Simulation summary

[PBEsol+DMFT at 600 K with a fixed double counting, paramagnetic] Mn2Ti7Nb2N9 (#139), double counting: fixed, bands: pbesol, kelvin: 600: paramagnetic DMFT band gap = 0.0 eV, DMFT mass enhancement 1/Z = 2.11, DMFT electronic specific heat coefficient per formula unit = 66.7 mJ/(mol K²), largest persistent on-site moment along one axis in the paramagnetic DMFT solution = 1.59 μ_B, largest instantaneous local magnetic moment along one axis from DMFT = 2.50 μ_B